Task: estimate the r2SCAN+rVV10 result for Hf1 In1 K1 Te3 (P21/m).
Answer: mean Bader charge (K) 0.79 e, mean Bader charge (In) 0.49 e, mean Bader charge (Hf) 1.84 e and mean Bader charge (Te) -1.04 e

Q: What does r²SCAN give for La2YCu6 (P6/mmm)?
A: The mean Bader charge (La) is 1.41 e, the mean Bader charge (Y) is 1.69 e and the mean Bader charge (Cu) is -0.75 e.

Task: estimate the r²SCAN result for B1 Ni8 Si2 (C2/m).
Answer: mean Bader charge (Ni) -0.11 e, mean Bader charge (Si) 0.55 e and mean Bader charge (B) -0.20 e

Q: What does r²SCAN give for Ag5 Ca4 Sc1 (P4/mmm)?
A: The mean Bader charge (Ca) is 1.33 e, the mean Bader charge (Sc) is 1.53 e and the mean Bader charge (Ag) is -1.37 e.

Q: What does r²SCAN give for YNb2O6 (C2/m)?
A: The mean Bader charge (Y) is 2.33 e, the mean Bader charge (Nb) is 2.66 e and the mean Bader charge (O) is -1.28 e.

Q: What does r²SCAN give for TlMnTiS3 (Cmcm)?
A: The mean Bader charge (Tl) is 0.65 e, the mean Bader charge (Mn) is 1.08 e, the mean Bader charge (Ti) is 1.73 e and the mean Bader charge (S) is -1.15 e.

Q: What does r²SCAN give for Sr17Ge6N14 (P-1)?
A: The mean Bader charge (Sr) is 1.40 e, the mean Bader charge (Ge) is 0.29 e and the mean Bader charge (N) is -1.83 e.

Task: estimate the r2SCAN+rVV10 result for Cs2PdI6 (I4/mmm).
Answer: mean Bader charge (Cs) 0.82 e, mean Bader charge (Pd) 0.20 e and mean Bader charge (I) -0.31 e

Q: What does r²SCAN give for Ga2 N1 V4 (I41/amd)?
A: The mean Bader charge (V) is 0.87 e, the mean Bader charge (Ga) is -0.81 e and the mean Bader charge (N) is -1.84 e.

Q: What does r2SCAN+U give for Br6 Cs1 Li2 U1 (C2/c)?
A: The mean Bader charge (Cs) is 0.87 e, the mean Bader charge (Li) is 0.90 e, the mean Bader charge (U) is 2.04 e and the mean Bader charge (Br) is -0.79 e.

Task: estimate the r²SCAN result for AcPuN2Br (P21/m).
Answer: mean Bader charge (Ac) 2.05 e, mean Bader charge (Pu) 1.97 e, mean Bader charge (N) -1.60 e and mean Bader charge (Br) -0.81 e

Task: estimate the r2SCAN+rVV10 result for C8H5Br3FNO (P-1).
Answer: mean Bader charge (C) 0.31 e, mean Bader charge (H) 0.16 e, mean Bader charge (O) -1.19 e, mean Bader charge (N) -1.33 e, mean Bader charge (Br) -0.02 e and mean Bader charge (F) -0.69 e

Task: estimate the r²SCAN result for Na2 O6 Os1 Sr1 (P21/c).
Answer: mean Bader charge (Na) 0.89 e, mean Bader charge (Sr) 1.65 e, mean Bader charge (Os) 3.02 e and mean Bader charge (O) -1.08 e

Task: estimate the r²SCAN result for In3 Ir1 Mg3 Rh2 (P-62m).
Answer: mean Bader charge (Mg) 1.57 e, mean Bader charge (Rh) -1.29 e, mean Bader charge (Ir) -2.41 e and mean Bader charge (In) 0.09 e

Task: estimate the r²SCAN result for Ca3Ag2AuIn3 (P-62m).
Answer: mean Bader charge (Ca) 1.38 e, mean Bader charge (Ag) -1.11 e, mean Bader charge (Au) -1.32 e and mean Bader charge (In) -0.20 e

Task: estimate the r²SCAN result for F6 Ga3 O6 Rb1 Se2 (P63mc).
Answer: mean Bader charge (Rb) 0.93 e, mean Bader charge (Ga) 2.16 e, mean Bader charge (Se) 2.16 e, mean Bader charge (O) -1.17 e and mean Bader charge (F) -0.78 e

Q: What does r²SCAN give for H2 I3 O9 Rb1 (P1)?
A: The mean Bader charge (Rb) is 0.90 e, the mean Bader charge (H) is 0.65 e, the mean Bader charge (I) is 2.70 e and the mean Bader charge (O) is -1.14 e.

Q: What does r²SCAN give for Ag1 Au1 Cu1 Mg1 (F-43m)?
A: The mean Bader charge (Mg) is 1.61 e, the mean Bader charge (Cu) is 0.09 e, the mean Bader charge (Ag) is -0.47 e and the mean Bader charge (Au) is -1.23 e.

Q: What does r2SCAN+rVV10 give for KBiCuCl5 (C2/c)?
A: The mean Bader charge (K) is 0.88 e, the mean Bader charge (Bi) is 1.72 e, the mean Bader charge (Cu) is 0.69 e and the mean Bader charge (Cl) is -0.66 e.

Q: What does r2SCAN+rVV10 give for RbKZn2Sb2 (P-3m1)?
A: The mean Bader charge (Rb) is 0.75 e, the mean Bader charge (K) is 0.77 e, the mean Bader charge (Zn) is 0.17 e and the mean Bader charge (Sb) is -0.93 e.

Q: What does r²SCAN give for Ba1 Nb5 O13 (Pbcm)?
A: The mean Bader charge (Ba) is 1.70 e, the mean Bader charge (Nb) is 2.82 e and the mean Bader charge (O) is -1.21 e.

Task: estimate the r²SCAN result for Li2 O4 Se1 (R-3).
Answer: mean Bader charge (Li) 0.91 e, mean Bader charge (Se) 3.02 e and mean Bader charge (O) -1.21 e

Q: What does r²SCAN give for In6 Sc5 Zr1 (Immm)?
A: The mean Bader charge (Sc) is 1.26 e, the mean Bader charge (Zr) is 0.81 e and the mean Bader charge (In) is -1.18 e.

Q: What does r²SCAN give for Co1 La1 Sn2 (Pnma)?
A: The mean Bader charge (La) is 1.49 e, the mean Bader charge (Co) is -0.40 e and the mean Bader charge (Sn) is -0.55 e.

Task: estimate the r2SCAN+rVV10 result for C6H2BrClI2 (P21).
Answer: mean Bader charge (C) -0.05 e, mean Bader charge (H) 0.10 e, mean Bader charge (I) 0.17 e, mean Bader charge (Br) -0.03 e and mean Bader charge (Cl) -0.23 e

Task: estimate the r2SCAN+rVV10 result for Te3 Y5 (P63/mcm).
Answer: mean Bader charge (Y) 1.12 e and mean Bader charge (Te) -1.86 e

Task: estimate the r²SCAN result for Sr2Rh2Ir (Immm).
Answer: mean Bader charge (Sr) 1.32 e, mean Bader charge (Rh) -0.80 e and mean Bader charge (Ir) -1.02 e

Task: estimate the r²SCAN result for La2 Ni1 Rh1 Sn4 (Amm2).
Answer: mean Bader charge (La) 1.51 e, mean Bader charge (Ni) -0.65 e, mean Bader charge (Rh) -1.14 e and mean Bader charge (Sn) -0.30 e

Task: estimate the r²SCAN result for C3 Mn4 Y2 Zn3 (C2/c).
Answer: mean Bader charge (Y) 1.71 e, mean Bader charge (Mn) 0.77 e, mean Bader charge (Zn) -0.55 e and mean Bader charge (C) -1.61 e

Task: estimate the r²SCAN result for CrFe2Rh5 (Pbam).
Answer: mean Bader charge (Cr) 0.90 e, mean Bader charge (Fe) 0.66 e and mean Bader charge (Rh) -0.44 e

Task: estimate the r²SCAN result for SnTaSe2 (C2).
Answer: mean Bader charge (Sn) 0.34 e, mean Bader charge (Ta) 1.51 e and mean Bader charge (Se) -0.93 e

Q: What does r²SCAN give for Au4 Mg3 Zr1 (P4/mmm)?
A: The mean Bader charge (Mg) is 1.61 e, the mean Bader charge (Zr) is 1.58 e and the mean Bader charge (Au) is -1.60 e.